Task: estimate the HSE06 result for interstitial H near the Si(110)/SiO2 interface (0.1 Å into the Si from interface 2, bonded to 2 Si at charge +1, bonded to 1 Si at charge -1) (remark: one site in one model).
Answer: total spin magnetization in charge state -1 0.00 μB, d_min of the H atom (bond to Si, q = -1) 1.521 Å and IAO-based partial atomic charge on H at total charge -1 -0.17 e

Task: estimate the HSE06 result for oxygen interstitial close to the amorphous SiO2/amorphous InGaZnO4 interface (amorphous SiO2 layer, 1.6 Å away from interface 2, bonded to 2 oxygen when the charge is +2 and to 2 silicon when it is -2) (remark: one site in one model; its depth differs with its charge).
Answer: total spin magnetization in charge state +1 1 μB, shortest bond distance from the O atom, to a neighboring O, charge state +1 1.331 Å, IAO-based partial atomic charge on O at total charge +1 -0.03 e and largest Hirshfeld-projected spin on any one atom, an O atom, charge state +1 0.77 μB

Task: estimate the HSE06 result for an O vacancy near the interface of SiO2 on the polar faces of 4H-SiC (1.7 Å into the amorphous SiO2 from interface 2, the C face, (000-1), of 4H-SiC against SiO2, at a site bonded to 2 Si) (remark: one site in one model).
Answer: total spin magnetization in charge state -1 1 μB, closest Si–Si distance across the vacancy at charge -1 3.81 Å and largest Hirshfeld-projected spin on any one atom, an Si atom, charge state -1 0.64 μB

Task: estimate the HSE06 result for interstitial hydrogen near the interfaces of Si3N4 with the two polar faces of GaN (in the amorphous Si3N4 layer adjoining the N face of GaN, (000-1), 2.5 Å away from interface 2, the +1 charge state binding to 1 N, the -1 state to 1 Si) (remark: one site in one model; its depth differs with its charge).
Answer: total spin magnetization in charge state -1 0.00 μB, d_min of the H atom (bond to Si, q = -1) 1.476 Å and IAO-based partial atomic charge on H at total charge -1 -0.17 e

Q: What does HSE06 give for an O vacancy with added 2 F near the interface of amorphous HfO2 on amorphous InGa3Zn2O8 (1.0 Å into the amorphous HfO2 from interface 1) (remark: one site in one model)?
A: The total spin magnetization in charge state 0 is 0.00 μB.

Q: What does HSE06 give for an O vacancy with added NH near the interface of amorphous Al2O3 on amorphous InGaZnO4 (6.4 Å into the amorphous InGaZnO4 from interface 1) (remark: one site in one model; the passivant doesn't stay bonded at the defect)?
A: The total spin magnetization in charge state +4 is 2 μB and the largest Hirshfeld-projected spin on any one atom, an N atom, charge state +4 is 0.84 μB.

Q: What does HSE06 give for N on S's site beside N on S's site in the same plane in free-standing monolayer 2H-MoS2 (remark: such sites, shapes and spins missed their lab check)?
A: The net spin magnetic moment (q = +1) is 1 μB, the net spin magnetic moment (q = 0) is 0.0 μB, the net spin magnetic moment (q = -1) is 1 μB and the net spin magnetic moment (q = -2) is 0.0 μB.

Task: estimate the HSE06 result for H-for-S substitution in a freestanding 2H-phase WS2 monolayer (remark: such sites, shapes and spins missed their lab check).
Answer: net spin magnetic moment (q = -1) 2 μB, shortest H–W interatomic distance at charge -1 2.02 Å and Bader net charge on hydrogen in charge state -1 -0.40 e